DFT results

When HfWO5 [I4mm] is calculated with r2SCAN, the calculated direct gap Eg,dir is 1.861 eV. When titanium(IV) oxide-II (+1% uniaxial strain along [001], other dimensions held) is calculated with GFN1-xTB (tight binding), the calculated direct gap Eg,dir is 2.027 eV. Experimentally, unstrained TiO2 (anatase, I41/amd) has a smallest direct gap of 3.5 eV.